Computed values

| formula | space group | theory | result |
|---|---|---|---|
| Cs3MnZr7Cl20 | R-3c | r2SCAN+rVV10 | field gradient Vzz (Cs) -2.24 ×10²¹ V/m²; field gradient's asymmetry (Cs) 0.73; quadrupole coupling size (Cs) 0.186 MHz; highest NQR line (Cs) 0.038 MHz; field gradient Vzz (Mn) 0.20 ×10²¹ V/m²; field gradient's asymmetry (Mn) 0.00 |
| Pt3Al | Pm-3m | DFT-r2SCAN | elastic constant (C11) 350 GPa; elastic constant (C12) 197 GPa; elastic constant (C44) 121 GPa |